Relaxed structures from a DFT study of I on As's site in Ga7AlAs8 (F-43m)

They can include metastable forms and reference structures, such as a clean host or a free molecule. Learned potentials proposed many of the starting structures, and made any amorphous part.

A periodic cell (Al4As31Ga28I), relaxed in HSE06:
64
Lattice="0 11.3396 0 -11.3396 0 0 0 0 11.3396" pbc="T T T"
As -7.093 1.406 1.382
As -1.425 1.42 1.381
As -9.934 4.244 1.381
As -4.224 4.302 1.392
As -7.036 7.115 1.392
As -1.404 7.114 1.414
As -9.919 9.913 1.38
As -4.224 9.936 1.414
Ga -8.673 5.867 2.647
Ga -5.476 2.671 2.652
Ga -0.018 2.823 2.796
Ga -2.797 5.686 2.836
Ga -5.652 8.543 2.836
Ga -0.012 8.549 2.836
Ga -8.516 11.32 2.795
Ga -2.789 11.327 2.837
As -9.945 1.393 4.121
As -1.404 4.252 4.239
As -4.238 7.101 4.226
As -7.087 9.935 4.239
As -4.223 1.392 4.268
As -9.947 7.117 4.268
As -1.397 9.941 4.288
I -7.194 4.146 4.375
Al -11.281 0.058 5.67
Ga -2.818 2.844 5.667
Ga -0.019 5.675 5.683
Ga -8.493 8.521 5.668
Ga -2.829 8.509 5.664
Ga -5.662 11.319 5.684
Al -5.545 5.792 5.782
Ga -9.33 2.009 6.456
As -7.015 1.393 7.103
As -1.403 1.448 7.082
As -9.944 4.324 7.103
As -4.232 4.25 7.097
As -7.088 7.106 7.096
As -1.421 7.109 7.078
As -9.891 9.936 7.082
As -4.23 9.916 7.079
Ga -2.823 0.023 8.479
Ga -5.65 2.813 8.507
Ga -0.017 2.901 8.517
Ga -8.525 5.689 8.507
Ga -2.817 5.686 8.509
Ga -11.315 8.516 8.479
Ga -5.653 8.52 8.51
Ga -8.437 11.321 8.517
As -9.908 1.431 9.883
As -4.241 1.411 9.924
As -7.083 4.256 9.889
As -9.928 7.097 9.924
As -4.239 7.098 9.916
As -1.4 9.939 9.897
As -1.445 4.279 9.957
As -7.059 9.894 9.957
Ga -11.318 0.021 11.311
Ga -8.497 2.84 11.3
Ga -2.847 2.826 11.332
Ga -5.672 5.667 11.295
Al -0.013 5.691 11.331
Ga -8.512 8.492 11.331
Ga -2.815 8.523 11.324
Al -5.648 11.327 11.332

A periodic cell (Al4As31Ga28I, charge +2), relaxed in DD-RSH-CAM:
64
Lattice="0 11.3396 0 -11.3396 0 0 0 0 11.3396" pbc="T T T"
As -7.107 1.384 1.379
As -1.408 1.422 1.411
As -9.953 4.233 1.381
As -4.2 4.304 1.369
As -7.034 7.136 1.37
As -1.4 7.098 1.398
As -9.916 9.932 1.411
As -4.241 9.94 1.399
Ga -5.417 2.619 2.59
Ga -8.711 5.912 2.603
Ga -0.016 2.841 2.839
Ga -2.793 5.687 2.829
Ga -5.651 8.544 2.829
Ga -0.01 8.531 2.82
Ga -8.498 11.322 2.842
Ga -2.806 11.327 2.823
As -9.966 1.373 4.236
As -1.418 4.255 4.248
As -4.228 7.11 4.22
As -7.084 9.92 4.248
As -4.215 1.382 4.28
I -7.098 4.246 4.263
As -9.957 7.123 4.281
As -1.411 9.925 4.254
Ga -2.808 2.84 5.669
Ga -0.024 5.665 5.665
Ga -8.501 8.53 5.67
Ga -2.823 8.517 5.67
Ga -5.675 11.315 5.664
Al -0.024 11.315 5.686
Al -5.483 5.858 5.845
Ga -8.728 2.612 5.899
As -7.057 1.382 7.127
As -1.411 1.412 7.083
As -4.23 4.235 7.103
As -9.959 4.281 7.127
As -7.105 7.11 7.105
As -1.412 7.096 7.083
As -9.927 9.928 7.083
As -4.243 9.929 7.084
Ga -2.832 0.006 8.505
Ga -5.66 2.839 8.527
Ga -0.02 2.821 8.526
Ga -8.501 5.677 8.526
Ga -2.816 5.679 8.507
Ga -11.333 8.507 8.504
Ga -5.66 8.523 8.508
Ga -8.517 11.319 8.525
As -9.923 1.415 9.925
As -4.255 1.409 9.928
As -7.083 4.256 9.914
As -1.409 4.265 9.921
As -9.93 7.084 9.928
As -4.239 7.1 9.909
As -7.077 9.927 9.922
As -1.411 9.928 9.912
Ga -8.497 2.842 11.31
Ga -2.81 2.825 11.31
Ga -5.663 5.675 11.296
Al -0.013 5.677 11.323
Ga -8.514 8.525 11.313
Ga -2.826 8.515 11.33
Al -5.664 11.323 11.322
Ga -0.001 11.338 11.336

A periodic cell (Al4As31Ga28I), relaxed in DD-RSH-CAM:
64
Lattice="0 11.3396 0 -11.3396 0 0 0 0 11.3396" pbc="T T T"
As -7.092 1.407 1.382
As -1.424 1.421 1.383
As -9.932 4.245 1.38
As -4.228 4.306 1.396
As -7.032 7.111 1.396
As -1.4 7.114 1.411
As -9.918 9.913 1.382
As -4.224 9.939 1.411
Ga -5.486 2.68 2.661
Ga -8.664 5.857 2.656
Ga -0.018 2.826 2.796
Ga -2.795 5.687 2.835
Ga -5.652 8.544 2.836
Ga -0.009 8.547 2.839
Ga -8.513 11.32 2.795
Ga -2.791 11.33 2.839
As -9.943 1.395 4.124
As -1.406 4.25 4.241
As -4.243 7.096 4.227
As -7.089 9.934 4.241
As -4.227 1.396 4.267
As -9.942 7.113 4.268
As -1.395 9.943 4.29
I -7.214 4.127 4.394
Al -11.282 0.058 5.668
Ga -2.82 2.842 5.668
Ga -0.018 5.676 5.679
Ga -8.495 8.519 5.668
Ga -2.831 8.507 5.663
Ga -5.662 11.319 5.68
Al -5.553 5.785 5.775
Ga -9.325 2.013 6.452
As -7.013 1.401 7.095
As -1.396 1.448 7.078
As -9.937 4.325 7.095
As -4.235 4.253 7.092
As -7.084 7.102 7.09
As -1.42 7.107 7.077
As -9.891 9.943 7.077
As -4.232 9.917 7.078
Ga -2.822 0.025 8.477
Ga -5.649 2.817 8.506
Ga -0.014 2.905 8.514
Ga -8.521 5.69 8.505
Ga -2.818 5.686 8.509
Ga -11.313 8.516 8.477
Ga -5.653 8.519 8.509
Ga -8.433 11.324 8.514
As -9.906 1.432 9.876
As -4.246 1.408 9.927
As -7.085 4.254 9.89
As -9.931 7.092 9.927
As -4.239 7.099 9.915
As -1.399 9.94 9.896
As -1.442 4.282 9.96
As -7.057 9.896 9.96
Ga -11.315 0.023 11.31
Ga -8.5 2.838 11.299
Ga -2.85 2.828 11.335
Ga -5.671 5.667 11.293
Al -0.012 5.689 11.336
Ga -8.51 8.488 11.335
Ga -2.816 8.523 11.322
Al -5.649 11.328 11.336
